DFT results

ZnRu4Mo3 in R-3m was studied in optB86b-vdW, where its electronic density of states near the Fermi level (within about 0.2 eV) equals 1.095 states/eV per atom.
Within DFT (PBEsol), SnAu2Sb in Fd-3m is found to have a computed band gap of 0.00 eV.